First-principles data

Crystal & Space group & Case & Functional & Remark & Result \\
\hline
CaPtIn2 & Cmcm & r2SCAN structure, axes a < c < b & r2SCAN + Boltzmann transport with a constant relaxation time & this method missed its lab check on Hall coefficients for a constant mean free path & ordinary Hall coefficient for B ∥ a and ω_cτ ≪ 1 at 295 K (R_H < 0 for electrons) -0.005 ×10⁻¹⁰ m³/C; normal Hall coefficient at 295 K (low field along b, negative for n-type conduction) 2.20 ×10⁻¹⁰ m³/C; low-field ordinary R_H (295 K, H ∥ c) -0.029 ×10⁻¹⁰ m³/C; low-field ordinary Hall constant at 295 K, averaged over field directions (positive if hole-like) 0.723 ×10⁻¹⁰ m³/C \\
NiLuGe3 & Cmmm, orthorhombic & crystal structure from r2SCAN, cell edges c, a, b in order of increasing length & PBEsol + Boltzmann transport with a constant mean free path & the same calculation in r2SCAN missed its lab check; a component's sign depends on the scattering that is assumed; so anisotropic that a polycrystal's value can lie far from the mean & ordinary Hall coefficient for B ∥ a and ω_cτ ≪ 1 at 295 K (R_H < 0 for electrons) -0.601 ×10⁻¹⁰ m³/C; normal Hall coefficient at 295 K (low field along b, negative for n-type conduction) 3.50 ×10⁻¹⁰ m³/C; low-field ordinary R_H (295 K, H ∥ c) -2.82 ×10⁻¹⁰ m³/C; low-field ordinary Hall constant at 295 K, averaged over field directions (positive if hole-like) 0.025 ×10⁻¹⁰ m³/C \\
CrB-type SrGe & Cmcm & axes c < a < b & RPBE + Boltzmann transport with electron-phonon scattering & the same calculation in r2SCAN missed its lab check on Hall coefficients for a constant mean free path; so anisotropic that a polycrystal's value can lie far from the mean & ordinary Hall coefficient for B ∥ a and ω_cτ ≪ 1 at 295 K (R_H < 0 for electrons) -13.1 ×10⁻¹⁰ m³/C; normal Hall coefficient at 295 K (low field along b, negative for n-type conduction) 13.2 ×10⁻¹⁰ m³/C; low-field ordinary R_H (295 K, H ∥ c) -12.2 ×10⁻¹⁰ m³/C; low-field ordinary Hall constant at 295 K, averaged over field directions (positive if hole-like) -4.03 ×10⁻¹⁰ m³/C; phonon-limited Hall mobility at 295 K from direction-averaged transport coefficients 11 cm²/(V s) \\
L21 Zn2AuCu & - & at the r2SCAN equilibrium geometry & PBEsol + Boltzmann transport with a constant relaxation time & the same calculation in r2SCAN missed its lab check on Hall coefficients for a constant mean free path; the lattice has imaginary phonons at 295 K in one or more functionals & ordinary R_H at 295 K (low-field limit, negative if electron-like) 0.417 ×10⁻¹⁰ m³/C \\
RuLu3 & Pnma, orthorhombic & crystal structure from r2SCAN, cell edges c, a, b in order of increasing length & PBEsol + Boltzmann transport with a constant relaxation time & the same calculation in r2SCAN missed its lab check on Hall coefficients for a constant mean free path & ordinary Hall coefficient for B ∥ a and ω_cτ ≪ 1 at 295 K (R_H < 0 for electrons) -5.74 ×10⁻¹⁰ m³/C; normal Hall coefficient at 295 K (low field along b, negative for n-type conduction) -7.05 ×10⁻¹⁰ m³/C; low-field ordinary R_H (295 K, H ∥ c) -3.32 ×10⁻¹⁰ m³/C; low-field ordinary Hall constant at 295 K, averaged over field directions (positive if hole-like) -5.37 ×10⁻¹⁰ m³/C \\
δ′-LiAl3 & - & - & RPBE + Boltzmann transport with electron-phonon scattering & the same calculation in r2SCAN missed its lab check on Hall coefficients for a constant mean free path & ordinary R_H at 295 K (low-field limit, negative if electron-like) 0.154 ×10⁻¹⁰ m³/C; μ_Hall (T = 295 K, e-ph scattering only) 3.0 cm²/(V s) \\
AgCsCl3 & I4/mmm, tetragonal & at the r2SCAN equilibrium geometry & LAK + Boltzmann transport with a constant mean free path & the same calculation in r2SCAN missed its lab check; without dispersion, so weakly bound layers or chains may lie too far apart; the mean Hall coefficient's sign depends on the scattering that is assumed; so anisotropic that a polycrystal's value can lie far from the mean & ordinary Hall coefficient for B ∥ a and ω_cτ ≪ 1 at 295 K (R_H < 0 for electrons) 21.4 ×10⁻¹⁰ m³/C; low-field ordinary R_H (295 K, H ∥ c) -52.8 ×10⁻¹⁰ m³/C; low-field ordinary Hall constant at 295 K, averaged over field directions (positive if hole-like) -3.33 ×10⁻¹⁰ m³/C \\
Ta3Ge & I-4 & r2SCAN structure & r2SCAN + spin-orbit coupling + Boltzmann transport with a constant mean free path & the same calculation in r2SCAN missed its lab check & ordinary Hall coefficient for B ∥ a and ω_cτ ≪ 1 at 295 K (R_H < 0 for electrons) 10.9 ×10⁻¹⁰ m³/C; low-field ordinary R_H (295 K, H ∥ c) 1.08 ×10⁻¹⁰ m³/C; low-field ordinary Hall constant at 295 K, averaged over field directions (positive if hole-like) 7.66 ×10⁻¹⁰ m³/C \\
YNiSn & Pnma & r2SCAN structure, axes b < a < c & r2SCAN + Boltzmann transport with a constant mean free path & this method missed its lab check; so anisotropic that a polycrystal's value can lie far from the mean & ordinary Hall coefficient for B ∥ a and ω_cτ ≪ 1 at 295 K (R_H < 0 for electrons) 5.29 ×10⁻¹⁰ m³/C; normal Hall coefficient at 295 K (low field along b, negative for n-type conduction) -0.620 ×10⁻¹⁰ m³/C; low-field ordinary R_H (295 K, H ∥ c) 3.05 ×10⁻¹⁰ m³/C; low-field ordinary Hall constant at 295 K, averaged over field directions (positive if hole-like) 2.57 ×10⁻¹⁰ m³/C \\
Ni3Mg2P & R-3m, rhombohedral & at the r2SCAN equilibrium geometry & LAK + Boltzmann transport with a constant mean free path & the same calculation in r2SCAN missed its lab check; so anisotropic that a polycrystal's value can lie far from the mean & ordinary Hall coefficient for B ∥ a and ω_cτ ≪ 1 at 295 K (R_H < 0 for electrons) -2.70 ×10⁻¹⁰ m³/C; low-field ordinary R_H (295 K, H ∥ c) -5.39 ×10⁻¹⁰ m³/C; low-field ordinary Hall constant at 295 K, averaged over field directions (positive if hole-like) -3.60 ×10⁻¹⁰ m³/C \\
Cu2GeS3 (copper germanium sulfide) & Imm2, orthorhombic & after r2SCAN structural relaxation, unit cell with a < c < b & PBEsol + Boltzmann transport with a constant relaxation time & the same calculation in r2SCAN missed its lab check on Hall coefficients for a constant mean free path; its Fermi surface is small, so slight doping could change this greatly; it has a gap, or nearly one, in some functional, so may be no metal; a component's sign depends on the scattering that is assumed; so anisotropic that a polycrystal's value can lie far from the mean & ordinary Hall coefficient for B ∥ a and ω_cτ ≪ 1 at 295 K (R_H < 0 for electrons) -311 ×10⁻¹⁰ m³/C; normal Hall coefficient at 295 K (low field along b, negative for n-type conduction) -26.4 ×10⁻¹⁰ m³/C; low-field ordinary R_H (295 K, H ∥ c) -222 ×10⁻¹⁰ m³/C; low-field ordinary Hall constant at 295 K, averaged over field directions (positive if hole-like) -187 ×10⁻¹⁰ m³/C \\
AlAu2Zr3 & Fd-3m, cubic & at the r2SCAN equilibrium geometry & LAK + Boltzmann transport with a constant mean free path & the same calculation in r2SCAN missed its lab check & ordinary R_H at 295 K (low-field limit, negative if electron-like) 5.81 ×10⁻¹⁰ m³/C \\